DFT results

DLPNO-CCSD(T)/CBS//B3LYP-D4 plus ωB97M-V/SMD solvation run on the aqueous cleavage of the Si-H bond of SiH(SiH3)2-H (a cluster model of silicon) by two HF, 3 further explicit waters, etchant at 1 mol/L, its parts already together, associative path (remark: this method missed its lab check) finished: Gibbs free energy barrier at 25 °C (largest rise from the reactants or any preceding minimum) = 108.6 kJ/mol, log10 of the pseudo-first-order Eyring rate constant per bond in s⁻¹ at 25 °C and 1 mol/L preassociated etchant = -6.2
RPBE//r²SCAN+rVV10 run on bare molybdenum(110), reaction pyrrole → NC4H4* + H* (by N-H scission), supercell area of 1.12 nm² (remark: not checked against measurements) finished: E(adsorbed products) − E(separated reactants), with the surface annealed = -1.28 eV
BEEF-vdW on rev-vdW-DF2 geometries run on bare monoclinic WO3(001), ordered monolayer of the alcohol C10H5F17O (R-OH → RO* + H*, R = 1H,1H,2H,2H-perfluorodecyl, H* on a surface anion), 1.84 molecules per nm², 1 per cell (remark: not checked against measurements; protons moved, so the layer isn't quite the equation's product) finished: per-molecule reaction energy ΔE_r (from the uncoated surface and gaseous reactant, ΔE_r < 0 favorable) = -1.59 eV
ωB97X-D3(BJ) run on gas-phase reaction Ru(dmpd)2 + Si(NH2)4 → Ru(NHSi(NH2)3)(dmpd) + Hdmpd, second reactant: a molecular model of an amino group; surface modeled: silicon nitride; Hdmpd: 2,4-dimethyl-1,3-pentadiene, dmpd: 2,4-dimethylpentadienyl (remark: the new group bends back onto the metal, which a surface may not allow) finished: change in entropy from reactants to products at 298 K and 1 bar = 66.5 J/(mol K), change in zero-point energy on reaction = -4.5 kJ/mol
r²SCAN ΔSCF on r²SCAN+rVV10 geometries run on (2×2) phase of fcc-site O on Ir(111) at 1/4 ML coverage, C atom (in CH3; bonded to 3 H, and to Ir of the surface; one of 2 alike) of reacted InMe3 (split into CH3In (on Ir) and 2 × CH3 (on Ir)), areal coverage of 0.98 per square nanometer (remark: its lab check passed, but had no case like this; other products may be lower) finished: C 1s core-electron binding energy (CEBE) from E_F on a scale anchored to one measured line = 282.78 eV
PW6B95-D3(BJ)//ωB97X-D3(BJ) run on intermediate in the gas-phase formation of TaHF₄ and BH₂F from TaF₅ and BH₃ via ligand exchange, singlet state, old and new bonds both present (remark: not checked against measurements) finished: relative enthalpy at 298 K (vs. separated reactants) = -63.0 kJ/mol
rev-vdW-DF2 run on SiHF₂* → SiHF* + F* on Ni/Si-terminated NiSi(111) (remark: this method missed its lab check; the saddle has no imaginary mode on a rigid slab) finished: activation barrier relative to the adsorbed reactant = 0.54 eV
PBEsol (partly with r²SCAN force constants) + T-matrix and Boltzmann transport run on cubic gallium(III) arsenide, P_{As}, neutral, defect concentration 1 × 10²⁰ cm⁻³ (remark: the same calculation in r2SCAN missed its lab check) finished: reduction in lattice thermal conductivity at 300 K = 10 %, additional thermal resistivity at 300 K = 3.2 m K/kW
rev-vdW-DF2 run on the reaction CH2CCH* → CHCCH* + H* on Co/Si-terminated CoSi2(110) (remark: this method missed its lab check) finished: activation barrier relative to the adsorbed reactant = 1.06 eV
r²SCAN+rVV10 run on clean Si₀.₅Ge₀.₅(100)-p(2×2) with buckled dimers, (tert-butyl)phosphine adsorbed, supercell area of 1.22 nm² (remark: not checked against measurements; one random arrangement of the alloy) finished: molecular E_ads, negative for exothermic adsorption = -1.80 eV
ωB97X-D3(BJ) run on gaseous GeMe(NH2), name: amido(methyl)germanium finished: net Hirshfeld charge on the Ge atom = 0.23 e, Hirshfeld (stockholder) charge of the coordinated methyl group = -0.14 e, net Hirshfeld charge on the amido (NH2) group = -0.09 e
r²SCAN+rVV10 run on Pb adatom on free-standing 1H-WS₂ monolayer with a W monovacancy (remark: not checked against measurements; leaving the opening costs more) finished: out-of-plane migration barrier through the layer from the landing site = 1.69 eV
r2SCAN run on 180° domain wall on the (21-30) plane in wurtzite GaN, IDB* wall with one kink per 2.5 unit cells, moving by kink propagation, +4% biaxial strain in the basal plane (remark: not checked against measurements) finished: domain wall energy per unit area = 286.2 mJ/m², E_a for one-step motion of the whole domain wall, per unit area = 158.8 mJ/m², polarization change across the domain wall = 240.2 μC/cm2
r²SCAN ΔSCF on r²SCAN+rVV10 geometries run on hydroxylated α-cristobalite SiO₂(101) (single silanols, 4.9 OH/nm²), O atom (in C9H17N2O3Zr; bonded to 2 O) of the adsorbed product of the step O-Zr(C5H5)(NMe2)2* + O3 → O-Zr(C5H5)(NMe2)(NMeCH2-OOOH)* (earlier: ZrCp(NMe2)3 binds at O-H and loses NMe2 as HNMe2), areal coverage of 0.61 per square nanometer (remark: its lab check passed, but had no case like this; the product may have lower forms) finished: initial-state O 1s chemical shift referenced to the substrate signal = 3.11 eV
r2SCAN run on amorphous In-Ga-Zn-O (In:Ga:Zn = 4:1:1), O atom (bonded to 1 In and 2 Ga at 1.87 to 2.05 Å), sample 3, generated by quenching, no defect introduced (remark: such values missed their lab check; a learned potential made the glass) finished: ¹⁷O quadrupole coupling C_Q (eQV_zz/h) = 4.68 MHz, EFG asymmetry parameter η = 0.41
r²SCAN+rVV10 run on isolated slab with 6 metal-atom layers built from bulk P21/c Hf₀.₅Zr₀.₅O₂ in the (-111) orientation, Hf and Zr in alternate planes, bare, doped with 1 Ge for Hf per 44 Å² cell, dopants in the second cation layer (remark: not checked against measurements) finished: solution energy E_sol of Ge from rutile-type GeO₂, with release of monoclinic HfO₂ = 1.130 eV per Ge, ΔE_vac(doped) − ΔE_vac(undoped) with ΔE_vac taken as dopant-side face minus far face = -0.09 eV
scalar-relativistic r²SCAN run on an isolated pair of neutral Li and Re atoms, lowest electronic state found, positive if the Re end is positive finished: μ at 0.125 Å separation = 0.07 D, μ at 0.15 Å separation = 0.09 D, μ at 0.2 Å separation = 0.16 D, μ at 0.25 Å separation = 0.22 D, μ at 0.3 Å separation = 0.66 D, μ at 0.35 Å separation = 0.85 D
HSE06 on r²SCAN geometries run on a-InGaZnO₄ obtained at a quenching rate of 3 K ps⁻¹, In atom (bonded to 6 O at 2.06 to 2.36 Å), sample 3, generated by quenching, no defect introduced (remark: such values missed their lab check, which had only other elements; a learned potential made the glass; the sign means little, as η is near 1) finished: C_Q(¹¹⁵In) = 169 MHz
optB88-vdW//r²SCAN+rVV10 run on bare ruthenium(0001), tetrakis(dimethylamido)molybdenum adsorbed, supercell area of 1.01 nm² (remark: not checked against measurements; crowded by its periodic images) finished: molecular E_ads, negative for exothermic adsorption = -3.64 eV
r²SCAN+rVV10//rev-vdW-DF2 run on dissociation of adsorbed SiH₂Cl₂ into adsorbed SiHCl₂ and H on Rh(211) (remark: not checked against measurements; the slab's lower magnetic state isn't used) finished: ΔE_rxn (species adsorbed separately) = -1.97 eV
HSE06 run on monoclinic zirconium dioxide (P2₁/c, No. 14), (N_{O} + Hᵢ) complex, charge -1, spin 1/2, on the O site with 3 Zr at a mean 2.09 Å, about C1 symmetry, nucleus: Zr with 7 O at 2.03 to 2.30 Å, 3.97 Å from the atom with the most spin (remark: this charge is never the stable one) finished: spin density integrated over the atom's Voronoi cell = 0.026 electrons, s-orbital spin population in the atom's PAW sphere = 0.002 electrons, N_d↑ − N_d↓ in the atom's PAW sphere = 0.021 electrons
r²SCAN+rVV10 run on bare Si(100) in the p(2×2) buckled-dimer reconstruction, O atom (bonded to C and Al, and to Si of the surface) of intact adsorbed AlMe2(OiPr), areal coverage of 0.85 per square nanometer (remark: at best metastable, as a reacted form is lower) finished: r(O-C) = 1.48 Å, r(O-Al) = 1.93 Å, oxygen–silicon bond distance to the surface = 1.75 Å, vertical offset Δz from the highest non-H atom of the pre-adsorption surface = 1.4 Å
r²SCAN ΔSCF on r²SCAN+rVV10 geometries run on pristine RuAl (110) facet, surface Ru atom (bonded to 6 Al and 4 Ru, and to Ti of the adsorbate; 0.1 Å below the adsorbate-free surface's top heavy atom) beside intact adsorbed TiF4, areal coverage of 1.00 per square nanometer (remark: its lab check passed, but had no case like this) finished: XPS chemical shift of Ru 3d5/2 from the substrate component = 0.17 eV, initial-state Ru 3d5/2 chemical shift referenced to the substrate signal = 0.07 eV, final-state term of ΔE_B(Ru 3d5/2) relative to the substrate peak = 0.10 eV
one-shot HSE06 on r²SCAN+rVV10 orbitals and geometries run on free-standing TiO₂(101) thin film (rutile, P42/mnm, 6 cation layers), 2×1 periodicity, 2 × (oxygen exchanged for NH) on each of the two faces per 50 Å² cell (remark: not checked against measurements; these methods wrongly put other TiO2 phases below rutile) finished: energy relative to the bulk rutile (P42/mnm) phase and free NH3 and H2O at 0 K = 348.0 meV per cation
ωB97M-V//ωB97X-D3(BJ) run on gas-phase ion-pair formation e⁻ + GaMe(nBu) → GaMe⁺ + nBu⁻ + e⁻ (remark: not checked against measurements) finished: thermodynamic threshold energy at 0 K = 9.04 eV
r2SCAN run on Al (Fm-3m), F-N pair (F off-centre on a vacant Al site and interstitial N), 108-site supercell, 2.46 Å apart, sharing 2 host neighbours, F beside 3 Al, N beside 4 Al finished: nearest N–Al separation = 1.84 Å
optB88-vdW//rev-vdW-DF2 run on Ti(CH₃)Cl₃(ads) → Ti(CH₃)Cl₂(ads) + Cl(ads) on Al-terminated γ-TiAl(110) (remark: this method puts whole depositions too far uphill) finished: ΔE_rxn (species adsorbed separately) = 0.48 eV
scalar-relativistic MP2 run on oxygen–silicon neutral-atom pair in isolation, lowest electronic state found, relative to the separated-atom limit (remark: not checked against measurements) finished: interaction potential at an internuclear distance of 0.35 Å = 786.8 eV, interaction potential at an internuclear distance of 0.4 Å = 554.0 eV, interaction potential at an internuclear distance of 0.45 Å = 400.9 eV, interaction potential at an internuclear distance of 0.5 Å = 298.0 eV, interaction potential at an internuclear distance of 0.6 Å = 177.6 eV, interaction potential at an internuclear distance of 0.7 Å = 114.0 eV
RPBE run on O solute at the 52.2° asymmetric (3 -4 0)/(2 -11 10) boundary, Σ75, in FCC Cu, putative ground state, 8.34 solutes/nm² (remark: not checked against measurements; a lower structure may exist) finished: E_seg relative to the most stable site in bulk Cu, averaged per solute atom (negative if bound) = -1.09 eV
r²SCAN+rVV10 run on single Hf atom on free-standing graphene with a divacancy whose rim is decorated with one H on each of its 4 atoms, at its landing site finished: QTAIM charge of Hf = 1.88 e, μ_Hf (Hirshfeld) = 0.00 Bohr magnetons, total magnetic moment = 0 Bohr magnetons, closest Hf–C distance = 2.18 Å, closest Hf–H distance = 2.19 Å
ωB97M-V//ωB97X-D3(BJ) run on gas-phase DEA reaction PCl₂ + e⁻ → PCl⁻ + Cl (remark: not checked against measurements) finished: thermodynamic threshold energy at 0 K = 2.22 eV
ωB97M-V//ωB97X-D3(BJ) run on gas-phase electron-impact dissociative ionization e + Zr(SH)₄ → Zr(SH)₃⁺ + SH + 2e (remark: not checked against measurements) finished: thermodynamic threshold energy at 0 K = 10.82 eV